Simulation summary

Q: What does PBEsol on HSE06 geometries give for the tungsten–lanthanum complex (WHf–LaHf) in monoclinic HfO2 (charge -1, spin 1, about C1 symmetry, nucleus: Hf with 7 O at 2.04 to 2.24 Å, 3.49 Å from the atom with the most spin) (remark: hardly checked against measurements for such a metal; the isotropic part lacks core polarization)?
A: The isotropic hyperfine coupling constant of ¹⁷⁷Hf is 4.79 MHz and the axial part (A∥ − A_iso)/2 of the ¹⁷⁷Hf hyperfine tensor is 0.21 MHz.

Q: What does r2SCAN on HSE06 geometries give for the vacancy–carbon complex (VO–CO) in ordered Hf0.5Zr0.5O2 (Pc) (polar orthorhombic phase, Hf and Zr in alternate (001) planes, charge -1, spin 1/2, on the O site with 1 Hf and 2 Zr at a mean 2.11 Å and the O site with 2 Hf and 2 Zr at a mean 2.19 Å, about C1 symmetry, nucleus: Hf with 6 O at 2.09 to 2.29 Å and 1 C at 2.15 Å, 6.35 Å from the atom with the most spin) (remark: this charge is never the stable one; the isotropic part lacks core polarization)?
A: The isotropic hyperfine coupling constant of ¹⁷⁷Hf is 42.0 MHz and the axial part (A∥ − A_iso)/2 of the ¹⁷⁷Hf hyperfine tensor is 1.46 MHz.